Simulation summary

- Pt5Cu7 (space group C2/m): BEEF-vdW (remark: doubtful: it includes the strain energy of another functional's geometry) E_form -0.1 eV/atom
- Ba3Mg3CuAu2 (space group P-62m): r²SCAN E_form -0.4 eV/atom
- Zn2GeTe4 (space group I-42m): GGA-PBEsol electron effective mass 0.40 m0
- HfRh2Zn (space group Fm-3m), Cu substituting for Rh, 1 in 16: HSE density of states N(E) averaged over approximately EF ± 0.4 eV 0.255 states/eV per atom
- In4TeSe2S (space group P2/m): r²SCANh calculated energy band gap 1.4 eV
- Ru5Pt4 (space group I4/mmm): HSE density of states N(E) averaged over approximately EF ± 0.2 eV 0.590 states/eV per atom
- GaPb5STe5 (space group P1), close pair: r²SCAN (remark: doubtful: the reference from which the result counts may be unsound) pair interaction energy (negative = attractive) -0.271 eV
- SnGeS2Se2 (space group Cm), two-dimensional (2D) nanosheet, 1 layer: HSE06+D3 (remark: doubtful) VBM depth below vacuum 6.4 eV
- BaH4O2Br2 (space group C2/c), neutral H monovacancy (site 2 of 2), 36-atom cell, from the pure elements: DFT-LDA (remark: doubtful: it includes the strain energy of another functional's geometry) formation energy 3.0 eV
- lanthanum oxychloride (space group P4/nmm): HSE calculated energy band gap 5.6 eV
- Cu2CdSiSe2Te2 (space group C2), Sb replacing Si, 1 in 5: DSH largest on-site spin moment 0.143 μ_B
- In3GaSe2S2 (space group Pm), neutral In-on-Ga antisite (next to 1 In and 3 S), 32-atom cell: r²SCAN+D3(BJ) average outward displacement of the defect's nearest neighbors 0.148 Å, maximum host-atom displacement 0.173 Å
- La3ZnN (space group R-3c), (11-20) facet, 14.1 Å film: r²SCAN work function Φ 2.2 eV
- MnNiSTe (space group R3m): rVV10 E_form -0.3 eV/atom
- LaAuZn2Ge (space group I4mm), (100) surface, 4.2 Å film: HSE density of states N(E) averaged over approximately EF ± 0.2 eV 0.628 states/eV per atom
- Pd3S8 (space group R-3), Se replacing S (4-fold site), 1 in 24: DFT-LDA density of states N(E) averaged over approximately EF ± 0.4 eV 0.493 states/eV per atom
- Ba2SiSe4 (space group P21/m): DFT-LDA calculated largest Eg near the Fermi energy 2.212 eV, calculated E_LUMO − E_HOMO 2.212 eV
- GaAl3N3As (space group P3m1): mBEEF density of states N(E) averaged over approximately EF ± 0.4 eV 0.082 states/eV per atom
- Sb2SnSe5 (space group P1), neutral Se vacancy (site 2 of 5), 32-atom cell: TASK calculated largest Eg near the Fermi energy 1.885 eV, calculated E_LUMO − E_HOMO 1.885 eV
- ScCuSSe (space group C2/m): vdW-DF3-opt1 (remark: doubtful: it includes the strain energy of another functional's geometry) E_form -1.3 eV/atom
- Ba2MgPd4Sb3 (space group P-4m2), neutral antisite Sb on the Pd sublattice (site 1 of 3), 40-atom cell: vdW-DF2 density of states N(E) averaged over approximately EF ± 0.4 eV 0.447 states/eV per atom
- Ba3CaMg (space group Cmcm), (001) facet, 6.2 Å film: HSEsol work function Φ 2.4 eV
- Y2Ir3Ga (space group P63/mmc), neutral Y vacancy, 36-atom cell: HSE density of states N(E) averaged over approximately EF ± 0.4 eV 0.522 states/eV per atom
- CaH2PbO2Br2 (space group Cm), S replacing O (3-fold site), 1 in 8: PBE0 calculated largest Eg near the Fermi energy 4.523 eV, calculated E_LUMO − E_HOMO 4.523 eV